{"formula": "interstitial H near the interface of amorphous SiO2 on amorphous InGaZnO4", "case": "0.9 Å into the amorphous InGaZnO4 from interface 1, bonded to 1 O at charge +1, bonded to 2 Ga at charge -1", "xc": "DFT-HSE06", "remark": "one site in one model", "total spin magnetization in charge state 0 [Bohr magnetons]": 1, "IAO charge of the H atom, charge state 0 [e]": 0.01, "Hirshfeld spin population of the most spin-polarized atom, H, charge state 0 [Bohr magnetons]": 0.46}
{"formula": "substitutional Ge on the W site in freestanding 2H-WS2 monolayer", "xc": "DFT-HSE06", "remark": "the spin is unsure; such sites, shapes and spins missed their lab check", "total magnetic moment (spin only) in charge state +1 [Bohr magnetons]": 3, "total magnetic moment (spin only) in charge state 0 [Bohr magnetons]": 2}
{"formula": "Si dangling bond back-bonded to three O atoms near the SiO2/Si(110) interface", "case": "at a depth of 4.3 Å in amorphous SiO2 from interface 2", "xc": "DFT-HSE06", "remark": "one site in one model", "total spin magnetization in charge state +1 [Bohr magnetons]": 0.00, "shortest interatomic distance from the Si atom to a bonded neighbour, O, charge state +1 [Å]": 1.567, "IAO charge of the Si atom, charge state +1 [e]": 1.84}
{"formula": "V_O with 2 N substituting for 2 adjacent O, near the amorphous Al2O3/amorphous InGaZnO4 interface", "case": "at a depth of 2.0 Å in amorphous Al2O3 from interface 1", "xc": "DFT-HSE06", "remark": "one site in one model", "total spin magnetization in charge state 0 [Bohr magnetons]": 0.00}
{"formula": "one NH3 molecule on free-standing monolayer h-BN with a six-atom hole (one ring) whose 6 rim atoms each carry one H", "case": "chemisorbed", "xc": "r2SCAN+rVV10", "remark": "the molecule pulls one of the sheet's atoms from its place; one such state, which may not be the lowest", "net spin magnetic moment μs [Bohr magnetons]": 0.00}
{"formula": "interstitial C at the interfaces of SiO2 with both polar surfaces of 4H-SiC", "case": "0.6 Å into the amorphous SiO2 from interface 2, the C face, (000-1), of 4H-SiC against SiO2, bonded to 1 C + 2 O at charge +2, bonded to 1 C + 1 H + 1 O + 1 Si at charge -2", "xc": "DFT-HSE06", "remark": "one site in one model", "total spin magnetization in charge state +1 [Bohr magnetons]": 1, "shortest interatomic distance from the C atom to a bonded neighbour, O, charge state +1 [Å]": 1.194, "IAO charge of the C atom, charge state +1 [e]": 0.17, "Hirshfeld spin population of the most spin-polarized atom, O, charge state +1 [Bohr magnetons]": 0.32}
{"formula": "one H2 molecule on free-standing monolayer 1H-WSe2 with two Se vacancies, one in each face and as close as they can be", "case": "dissociated and chemisorbed", "xc": "r2SCAN+rVV10", "remark": "one such state, which may not be the lowest", "net spin magnetic moment μs [Bohr magnetons]": 0.00}
{"formula": "interstitial hydrogen near the interface between amorphous Al2O3 and the underlying amorphous InGa3Zn2O8", "case": "distance to interface 2 = 1.5 Å, in a-InGa3Zn2O8, CN(O) = 1 at q = +1, CN(Al) = 1 and CN(Zn) = 1 at q = -1", "xc": "DFT-HSE06", "remark": "one site in one model", "total spin magnetization in charge state +1 [Bohr magnetons]": 0.00, "shortest interatomic distance from the H atom to a bonded neighbour, O, charge state +1 [Å]": 0.965, "IAO charge of the H atom, charge state +1 [e]": 0.38}
{"formula": "O vacancy near the SiO2/Si3N4 interface", "case": "2-coordinated site (all Si) in amorphous SiO2, 5.1 Å away from interface 1", "xc": "DFT-HSE06", "remark": "one site in one model", "total spin magnetization in charge state 0 [Bohr magnetons]": 0.00, "shortest Si-Si distance across the vacancy in charge state 0 [Å]": 2.48}
{"formula": "near-interfacial V_O defect containing 2 added H atoms, a-HfO2 on a-InGaZn4O7", "case": "at a depth of 2.7 Å in amorphous InGaZn4O7 from interface 1", "xc": "DFT-HSE06", "remark": "one site in one model; the passivant doesn't stay bonded at the defect", "total spin magnetization in charge state +4 [Bohr magnetons]": 0.00}
{"formula": "substitutional C on the S site in freestanding 2H-MoS2 monolayer", "xc": "DFT-HSE06", "remark": "such sites, shapes and spins missed their lab check", "total magnetic moment (spin only) in charge state -1 [Bohr magnetons]": 1, "C–Mo bond length to the nearest neighbor (q = -1) [Å]": 2.03, "net atomic charge of C from Bader analysis, charge state -1 [e]": -0.92}
{"formula": "near-interfacial V_O defect containing 2 added H atoms, a-Al2O3 on a-In3GaZn2O8", "case": "at a depth of 0.4 Å in amorphous Al2O3 from interface 2", "xc": "DFT-HSE06", "remark": "one site in one model; the passivant doesn't stay bonded at the defect; the defect moves or rebonds away from this site; its depth differs with its charge", "total spin magnetization in charge state +4 [Bohr magnetons]": 0.00}
{"formula": "single Cr atom adsorbed on a suspended 2H-MoTe2 monolayer", "xc": "DFT-HSE06", "remark": "the same atoms are lower as another defect; the spin is unsure; may be a broken-symmetry spin state; such sites, shapes and spins missed their lab check", "total magnetic moment (spin only) in charge state -1 [Bohr magnetons]": 3}